First-principles data

A neutral Ge-on-Ti antisite (site 1 of 2) in Ti3Pt3Ge2Si [Imm2] (36-atom cell) was studied in DFT (PBEsol), where its computed widest gap in the density of states around E_F equals 0.388 eV and its computed HOMO-LUMO gap equals 0.388 eV.
Within DFT (r2SCAN), the (010) SnGeSeTe surface [R3m] (10.4 Å thick layer) is found to have an ionisation energy of 4.57 eV.
Within HSE06+D3(BJ), ZrW2MoSe3S5 [Pm] (remark: doubtful: it includes the strain energy of another functional's geometry) is found to have a heat of formation of -0.94 eV atom⁻¹.
Within DFT (PBEsol), MgCd4Se5 [I-4] is found to have an average electron effective mass of 0.09 mₑ.
Within DFT (PBEsol), Y3Ag2Al7 [R-3m] is found to have a compression modulus of 92 GPa.
A neutral P interstitial in Na3POS3 [Cmc21] (32-atom cell, from the pure elements) was studied in DFT (PBEsol), where its formation energy equals 1.86 eV.
Within HISS, Mg replacing In (site 3 of 3) in Ba2Ag3In4Ga [C222] (substituted fraction x = 1/12) is found to have a density of electronic states g(E) within roughly 0.4 eV on either side of the Fermi level of 0.443 states/eV per atom.
Within DFT (LDA), Fe3CoPtNi3 [Fmmm] is found to have a density of electronic states g(E) within roughly 0.4 eV on either side of the Fermi level of 1.085 states/eV per atom, a spin polarisation in the vicinity of the Fermi level of -25.25 % and a maximum spin magnetic moment on a single atom of 2.589 μ_B.
Cu2HgSiS3Se [Cm] was studied in hybrid DFT (HSE06), where its minimum nearest-neighbour distance equals 2.145 Å.
Cu9AlIn2 [Immm] was studied in PET-OMat-S (machine-learned potential), where its formation energy referenced to the Fm-3m phases of Cu3Al and Cu3In equals -1.825 meV atom⁻¹.
B substituting for Si in NaInSi2O6 [C2/c] (1 in 8) was studied in PET-OMat-S (machine-learned potential), where its ΔE_sub equals 3.52 eV.
Pb substituting for Sb in a sheet of ScSbSe3 (1 in 4) was studied in DFT (PBEsol), where its computed widest gap in the density of states around E_F equals 0.670 eV and its computed HOMO-LUMO gap equals 0.000 eV.
La2MnIr4As3 [P-4m2] was studied in DFT (r2SCAN) (remark: not the ground state), where its density of electronic states g(E) within roughly 0.4 eV on either side of the Fermi level equals 0.460 states/eV per atom, its spin polarisation in the vicinity of the Fermi level equals -15.84 % and its maximum spin magnetic moment on a single atom equals 3.819 μ_B.
Within HSEsol, the (100) TiSi surface [Cmmm] (9.0 Å thick layer) is found to have a density of electronic states g(E) within roughly 0.2 eV on either side of the Fermi level of 0.516 states/eV per atom.
the (110) Cd2OTe surface [I-42d] (6.1 Å thick layer) was studied in DFT (LDA), where its E_vac − E_CBM equals 4.66 eV.
Within hybrid DFT (HSE06), Ti4Pt3NiGe4 [Amm2] is found to have a computed widest gap in the density of states around E_F of 1.120 eV and a computed HOMO-LUMO gap of 1.120 eV.
Within PET-MAD-S 1.6 (machine-learned potential), Au2Cu3 [R-3m] is found to have a shear modulus (VRH average) of 34.04 GPa, a Hill-averaged Young's modulus of 93.18 GPa, a C11 of 170.8 GPa, a C12 of 95.74 GPa, a C13 of 79.75 GPa and a C33 of 212.6 GPa.
Within DFT (r2SCAN), a (0001) thin film of MgAg3 (approximately 7 Å thick, with Cd on the outermost Ag sites) (remark: doubtful) is found to have an E_vac − E_F of 4.07 eV.
the (10-10) Rb2LiCrI6 surface [P-3m1] (20.5 Å thick layer) was studied in DFT (PBEsol), where its γ_surf equals 0.08 J m⁻².
Sn replacing Si in ZnSiO3 [Ibam] (substituted fraction x = 1/12) was studied in HISS, where its computed widest gap in the density of states around E_F equals 5.883 eV and its computed HOMO-LUMO gap equals 5.883 eV.
Mg2HfPt3 [P-3m1] was studied in hybrid DFT (HSE06) (remark: doubtful: it includes the strain energy of another functional's geometry), where its heat of formation equals -1.05 eV atom⁻¹.
Within DFT (PBEsol), a (100) thin film of MnAu3 (approximately 8 Å thick, with Ag on the outermost Au sites) (remark: doubtful) is found to have a spin polarisation in the vicinity of the Fermi level of -32.31 %.
Within r2SCAN+D3(BJ), the (100) surface of PdZrAs2 [P4/nmm] (9.7 Å film) is found to have a γ_surf of 1.64 J m⁻².
the (001) Pd2Te surface [I4/mmm] (4.1 Å thick layer) was studied in hybrid DFT (HSE06), where its E_vac − E_F equals 4.42 eV.